{"formula": "ruthenium metal", "sg": "P6_3/mmc, No. 194", "case": "atomic silicon adsorbed on the (0001) surface, (01-19) vicinal slab, no reconstruction, alternating A/B steps, avg. terrace width 10.5 Å, coverage: 1 Si per 8.1 Å of step, site: B step (close-packed, triangular microfacet), Si-Ru bonds: 1 edge + 1 terrace + 2 foot", "xc": "DFT (PBEsol)", "remark": "not checked against measurements; on a coarse k-mesh; may be a saddle", "site energy referenced to the most favourable position at the step [eV]": 0.38}